Crystal & Symmetry & Theory & Effective e$_{33}$ along the optimum direction [C/m²] & Piezoelectric coefficient d$_{33}$ maximized over crystal orientation [pC/N] & Largest piezoelectric shear constant d [pC/N] & abs(d$_{h}$) [pC/N] & Highest longitudinal piezoelectric coefficient g [mV m/N] & Highest thickness coupling coefficient k_t² [%] \\
\hline
ZnBeSe$_{2}$ & #33 & DFT-r2SCAN & 0.13 & 0.9 & 0.9 & 0.6 & 11.4 & 0.1 \\